DFT results

When SrPbGe2O6 (Fm-3m) (-0.75% uniaxial strain along [111]) is calculated with DFT-HSE06, the theoretical band gap is 1.29 eV.

We ran DFT-HSE06 on SrPb4Se4S (Immm, #71) and found that its theoretical band gap is 1.39 eV.

We ran DFT-r2SCAN on BeCdHgSe3 (P3m1, #156) ((0001) biaxial strain, ε_∥ = +1%, ε_⊥ = 0) and found that its theoretical band gap is 0.69 eV.

We ran HSE12s on Ta2PdSb3 (P-4m2, #115) (at the lattice parameters of Hf2PdSb3) and found that its theoretical band gap is 0.00 eV.

We ran DFT (LDA) on C4H4N8O2 (P21/c) (at 6 GPa) and found that its theoretical band gap is 1.91 eV.

When In2Al3NP4 (R3m, #160) is calculated with B1WC, the theoretical band gap is 0.58 eV.

When Sr4CaZn (P4/mmm, #123) ((001) plane strained biaxially by -2.4%) is calculated with r2SCAN+SOC, the theoretical band gap is 0.00 eV.

We ran DFT-HSE06 on SrB2S4 (R-3, #148) and found that its theoretical band gap is 4.03 eV.

We ran DFT-HSE06 on Ti15Al6Bi2As (Fmmm, #69) (at the lattice parameters of Ti15In6Bi2As) and found that its theoretical band gap is 0.00 eV.

When Hf2VSe6 (C2/m, #12) is calculated with r2SCAN+D3(BJ), the theoretical band gap is 0.00 eV.

When triple perovskite barium nickel niobate (uniaxial strain ∥ [11-20]: -2.25%, transverse dimensions constant) is calculated with DFT-PBEsol, the theoretical band gap is 1.35 eV.

We ran PBEsol+D3(BJ) on tetrachlorosilane (SiCl4) (I-43m, #217) (pressurized to 0.5 GPa) and found that its theoretical band gap is 5.38 eV.

When Ga5AlP4Sb2 (Pmm2) is calculated with GW (G0W0@r2SCAN), the theoretical band gap is 1.16 eV.

We ran DFT-HSE06 on Sc4InGaC2 (R-3m) and found that its theoretical band gap is 0.00 eV.

When Sn2TiTe2Se4 (C2/m, #12) ((001) biaxial strain, ε_∥ = -3%, ε_⊥ = 0) is calculated with SG4, the theoretical band gap is 0.00 eV.

When trititanium tetranitride (Ti3N4) (Pnma, #62) (at the lattice parameters of Zr3N4) is calculated with HSEsol+SOC (remark: doubtful: a control may not isolate what it is meant to, or may not be quite as described), the theoretical band gap is 1.77 eV. Experiment gives unstrained Ti3N4 (phase not stated) an optical gap of 0.93 eV.